First-principles data

Within r²SCAN+SOC, Fe6GeSi in P4/mmm is found to have an orbital moment μL of Si for spins parallel to the c axis of -0.004 Bohr magnetons and a mL(Si) with spins along the a direction of -0.003 Bohr magnetons. Within r²SCAN+rVV10 with HSE06 band edges, Nb_Zr in tetragonal OTeZr in P4/nmm, tetragonal (under the most favorable growth conditions for the defect) is found to have an E_form at the VBM (q = +1) of 0.86 eV and an E_form at the VBM (q = 0) of 1.04 eV. Within DFT (r2SCAN), tetragonal FeGe2RuY in I-4m2, tetragonal is found to have a Weiss temperature θW of -521 K. Within r²SCAN+rVV10, orthorhombic Hg2MgTe3 in Cmc2_1, orthorhombic is found to have an absolute value of eQV_zz/h at the mercury nucleus of 10.5 MHz and a highest nuclear quadrupole resonance frequency of mercury of 5.46 MHz. Co on Cu's site in Cu2TiTe3 in C2/m (site 4i at 0.05 0 0.15, in the growth that favours it most) was studied in r²SCAN with HSE06 band edges, where its E_form at the VBM (q = -2) equals 1.39 eV. Within r²SCAN+SOC, orthorhombic CuMnS4Sb in Imma, orthorhombic is found to have an orbital moment μL of Mn for spins parallel to the c axis of 0.000 Bohr magnetons and a mL(Mn) with spins along the a direction of 0.005 Bohr magnetons. FeCo3P4 in Pm was studied in r²SCAN+SOC, where its MAE per unit volume equals 0.010 MJ/m³ and its magnetic anisotropy energy (MAE) equals 0.0028 meV per magnetic atom. Within r²SCAN+SOC, tetragonal Al2MnPd9 in P4/mmm, tetragonal is found to have an orbital moment μL of Mn for spins parallel to the c axis of 0.013 Bohr magnetons and a mL(Mn) with spins along the a direction of 0.014 Bohr magnetons.